Q: What does RPBE give for the (010) surface of Fe5AlB4 [Pmmm]?
A: The O adsorption energy (RPBE) is -1.27 eV.